crystal  system  theory  remark  CQ(⁴⁵Sc) [MHz]
monoclinic HfO2  complex formed by Hf-site Sc and Hf-site Sc, charge -1, spin 1/2, about C1 symmetry, nucleus: Sc with 7 O at 2.06 to 2.33 Å, part of the defect, 2.17 Å from the atom with the most spin  PBEsol on HSE06 geometries  not checked against measurements; this charge is never the stable one  -9.28